Q: What does DFT (LDA) give for the (112̄0) AlB2-type uranium disilicide surface (film 10.0 angstroms in thickness) (remark: doubtful: it includes the strain energy of another functional's geometry)?
A: The surface energy is 1.63 J/m².

Q: What does DFT-HSE06 give for the (100) surface of Zn2In3 (P4/mbm) (10.8 Å film) (remark: doubtful: it includes the strain energy of another functional's geometry)?
A: The surface energy is 0.52 J/m².

Task: estimate the DFT-HSE06 result for the (001) calcium carbonate surface (No. 2) (film 6.2 angstroms in thickness).
Answer: surface energy 0.35 J/m²
In the lab, CaCO3 (R-3c) shows a surface energy of 0.23 J/m² (experimental).

Q: What does PBEsol+SOC give for the (101̄0) Y₂Fe₃Al surface (No. 194) (film 4.5 angstroms in thickness) (remark: doubtful: it includes the strain energy of another functional's geometry)?
A: The surface energy is 1.33 J/m².

Q: What does DFT-r2SCAN give for the (001) FeCoNi₃ surface (No. 63) (film 3.5 angstroms in thickness)?
A: The surface energy is 2.53 J/m².

Task: estimate the DFT (LDA) result for the (100) SrMg₂Sn₂ surface (No. 129) (film 9.5 angstroms in thickness) (remark: doubtful: it includes the strain energy of another functional's geometry).
Answer: surface energy 0.69 J/m²

Task: estimate the DFT-PBEsol result for the (101) Ba₂La₄As₃N₂ surface (No. 139) (film 9.5 angstroms in thickness).
Answer: surface energy 0.70 J/m²

Q: What does DFT-PBEsol give for the (112̄0) KLiRhF₆ surface (No. 149) (film 7.8 angstroms in thickness)?
A: The surface energy is 0.81 J/m².